Calculated properties

HfO2 [Pca21], Y on Hf's site next to interstitial H, charge +1, spin 1/2, about C1 symmetry, nucleus: H with 1 O at 0.97 Å, 2 Hf at 2.42 Å and 1 Y at 2.75 Å, part of the defect, 2.98 Å from the atom with the most spin by DD-PBE0 on HSE06 geometries (remark: the electron may be partly the host's own) -> ¹H isotropic hyperfine coupling constant -0.07 MHz, electron–nuclear dipolar coupling A_dip of ¹H (A∥ = A_iso + 2A_dip) 2.31 MHz, net spin within the atom's Voronoi cell -0.002 electrons
zincblende gallium arsenide, complex formed by a boron atom occupying a gallium lattice site and an interstitial hydrogen atom, charge 0, spin 1/2, about C3v symmetry, nucleus: H with 1 B at 1.23 Å, part of the defect, 2.02 Å from the atom with the most spin by DD-PBE0 on HSE06 geometries -> ¹H isotropic hyperfine coupling constant 47.9 MHz, electron–nuclear dipolar coupling A_dip of ¹H (A∥ = A_iso + 2A_dip) 19.8 MHz, net spin within the atom's Voronoi cell 0.120 electrons
h-BN [P63/mmc], C on B's site next to interstitial H, at the measured lattice, charge +1, spin 1/2, about C3v symmetry, nucleus: H with 1 C at 1.20 Å, part of the defect and with the most spin by PBEsol on HSE06 geometries (remark: this charge is never the stable one) -> ¹H isotropic hyperfine coupling constant 383 MHz, electron–nuclear dipolar coupling A_dip of ¹H (A∥ = A_iso + 2A_dip) 13.7 MHz, net spin within the atom's Voronoi cell 0.149 electrons
rutile SnO2 [P42/mnm], In on Sn's site next to interstitial H, charge +1, spin 1/2, about C1 symmetry, nucleus: H with 1 O at 0.98 Å, part of the defect, 3.47 Å from the atom with the most spin by HSE -> ¹H isotropic hyperfine coupling constant 0.03 MHz, electron–nuclear dipolar coupling A_dip of ¹H (A∥ = A_iso + 2A_dip) 1.65 MHz, net spin within the atom's Voronoi cell 0.000 electrons
monoclinic zirconium dioxide [P2₁/c, No. 14], complex formed by a chlorine atom occupying an oxygen lattice site and an interstitial hydrogen atom, charge -1, spin 1/2, on the O site with 3 Zr at a mean 2.09 Å, about C1 symmetry, nucleus: H with 2 Zr at 1.94 to 2.11 Å and 1 O at 2.20 Å, part of the defect, 3.52 Å from the atom with the most spin by r²SCAN on HSE06 geometries -> ¹H isotropic hyperfine coupling constant 0.20 MHz, electron–nuclear dipolar coupling A_dip of ¹H (A∥ = A_iso + 2A_dip) 1.12 MHz, net spin within the atom's Voronoi cell 0.008 electrons
tetragonal SrTiO3 [I4/mcm], Al on Ti's site next to interstitial H, charge +1, spin 1/2, about C1 symmetry, nucleus: H with 1 O at 0.97 Å and 2 Sr at 2.44 to 2.46 Å, part of the defect, 2.55 Å from the atom with the most spin by DD-PBE0 on HSE06 geometries (remark: some of the distortion may be the host's own) -> ¹H isotropic hyperfine coupling constant 0.62 MHz, electron–nuclear dipolar coupling A_dip of ¹H (A∥ = A_iso + 2A_dip) 4.48 MHz, net spin within the atom's Voronoi cell -0.004 electrons
MgO (magnesium oxide) [Fm3̄m, No. 225], complex formed by an aluminum atom occupying a magnesium lattice site and an interstitial hydrogen atom, charge +1, spin 1/2, about Cs symmetry, nucleus: H with 4 Mg at 1.84 to 1.91 Å and 4 O at 1.91 to 1.98 Å, part of the defect and with the most spin by HSE (remark: this charge is never the stable one) -> ¹H isotropic hyperfine coupling constant 1195 MHz, electron–nuclear dipolar coupling A_dip of ¹H (A∥ = A_iso + 2A_dip) 1.71 MHz, net spin within the atom's Voronoi cell 0.507 electrons, s-orbital spin population in the atom's PAW sphere 0.306 electrons, local p-channel spin population (PAW-sphere projection) 0.001 electrons
wurtzite aluminum nitride [P6₃mc, No. 186], complex formed by a magnesium atom occupying an aluminum lattice site and an interstitial hydrogen atom, charge -1, spin 1/2, about Cs symmetry, nucleus: H with 3 Al at 1.97 to 2.06 Å and 3 N at 2.07 to 2.14 Å, part of the defect and with the most spin by DD-PBE0 on HSE06 geometries (remark: this charge is never the stable one) -> ¹H isotropic hyperfine coupling constant 1110 MHz, electron–nuclear dipolar coupling A_dip of ¹H (A∥ = A_iso + 2A_dip) 1.40 MHz, net spin within the atom's Voronoi cell 0.527 electrons
zircon (ZrSiO₄), complex formed by a phosphorus atom occupying a silicon lattice site and an interstitial hydrogen atom, charge -1, spin 1/2, about C1 symmetry, nucleus: H with 1 P at 1.38 Å, part of the defect, 5.06 Å from the atom with the most spin by PBEsol on HSE06 geometries (remark: this charge is never the stable one) -> ¹H isotropic hyperfine coupling constant 1.40 MHz, electron–nuclear dipolar coupling A_dip of ¹H (A∥ = A_iso + 2A_dip) 0.59 MHz, net spin within the atom's Voronoi cell 0.004 electrons
cubic Y2O3 [Ia-3], interstitial H next to interstitial H, charge -1, spin 1/2, about C3 symmetry, nucleus: H with 6 O at 2.40 to 2.54 Å and 4 Y at 2.45 to 2.49 Å, part of the defect and with the most spin by HSE (remark: this charge is never the stable one) -> ¹H isotropic hyperfine coupling constant 1139 MHz, electron–nuclear dipolar coupling A_dip of ¹H (A∥ = A_iso + 2A_dip) 0.92 MHz, net spin within the atom's Voronoi cell 0.627 electrons, s-orbital spin population in the atom's PAW sphere 0.304 electrons